Simulation summary

r2SCAN+D4 run on Ac2Ge2Te(10-14) surface in R-3m finished: work function = 2.78 eV